{"formula": "reaction Ti(N(CH3)2)2(NH2)Cl* → Ti(N(CH3)2)2(HCl)(NH)* on N/Ti-terminated TiN(100)", "xc": "RPBE//rev-vdW-DF2", "remark": "the top lies below the separated reactants or products", "activation barrier from the adsorbed reactant [eV]": 2.12}
{"formula": "H loss from adsorbed Mo(NH2)Cl4 to give Mo(NH)Cl4* and H* on β-Mo2N(001) with Mo/N termination", "xc": "rev-vdW-DF2", "remark": "this method missed its lab check", "activation barrier from the adsorbed reactant [eV]": 1.28}
{"formula": "reaction SiH3Cl* → SiH3* + Cl* on Si-terminated C54-TiSi2(111) precovered with 10.3 Cl per nm²", "case": "cell cross-section 1.36 nm^2", "xc": "optB88-vdW//rev-vdW-DF2", "remark": "the same calculation in rev-vdW-DF2 missed its lab check on clean surfaces' barriers; the surface itself rearranges; the layer rearranges into a lower form than its reference; the layer has a lower arrangement that the search missed; the barrier may be too high, as the path starts above the reactants' lowest state; counts from the reactant's rearranged layer; the top may be too high, as its layer is in a higher form than the reactant's; may include a further rebuilding of the surface", "activation barrier from the adsorbed reactant [eV]": 2.60, "reverse activation barrier from the separately adsorbed products [eV]": 1.74}
{"formula": "HCOOH* dissociation to CHOH* and O* on the PhEt-covered Ru(0001) surface (1.3 PhEt/nm²)", "case": "1.59 nm² cell, PhEt: ethylbenzene", "xc": "optB88-vdW//rev-vdW-DF2", "remark": "the same calculation in rev-vdW-DF2 missed its lab check on clean surfaces' barriers", "activation barrier from the adsorbed reactant [eV]": 0.54}